Q: What does optB88-vdW//r²SCAN+rVV10 give for trimethylindium adsorbed on a full inhibitor layer of butanethiol (bound by BuSH + OH* → C4H9S* + H2O; 3.3 per nm²) on amorphous HfO2 surface bearing 6.7 OH groups per nm² (lateral cell area: 1.19 nm²) (remark: not checked against measurements; one patch of a glass that a learned potential made)?
A: The E_ads of the molecule (negative = bound) is -0.98 eV.